Computed values

PET-OMat-S (machine-learned potential) run on GeSb₄S₇ [P-3m1, no. 164], neutral S-site vacancy (V_S) (site 1 of 4), 36-atom cell, chemical potentials of the pure elements (remark: doubtful: it includes the strain energy of another functional's geometry) finished: defect formation energy = 1.1 eV
PBEsol run on Li14P2N6O3 [P-3], neutral O interstitial, 25-atom cell, from the pure elements finished: defect formation energy = -1.0 eV
PET-OMat-S (machine-learned potential) run on La₂NiAg [P2₁/m, no. 11], neutral antisite Ag on the La sublattice (Ag_La) (next to 3 Ag and 4 Ni), 32-atom cell, chemical potentials of the pure elements finished: defect formation energy = 0.8 eV
SevenNet-l3i5 (machine-learned potential) run on Co4B3 [C2/c], neutral B vacancy (10-fold site), 42-atom cell, B-rich finished: defect formation energy = 1.2 eV
rVV10 run on SrPb₂O₂Cl₂ [C2/m, no. 12], neutral antisite Sr on the Pb sublattice (Sr_Pb), 28-atom cell, chemical potentials of the pure elements finished: defect formation energy = -3.6 eV
PBEsol run on TiNbRu₆ [P4/mmm, no. 123], neutral antisite Ti on the Ru sublattice (Ti_Ru) (next to 8 Ru and 4 Ti), 32-atom cell, chemical potentials of the pure elements finished: defect formation energy = -0.7 eV
r²SCAN run on Mg₂CdZnTe₄ [Cm, no. 8], neutral antisite Cd on the Zn sublattice (Cd_Zn), 32-atom cell, chemical potentials of the pure elements finished: defect formation energy = 0.0 eV
r²SCAN run on Hf₃Co₂Ga₄ [P3, no. 143], neutral Ga-site vacancy (V_Ga) (9-fold site), 27-atom cell, chemical potentials of the pure elements finished: defect formation energy = 1.7 eV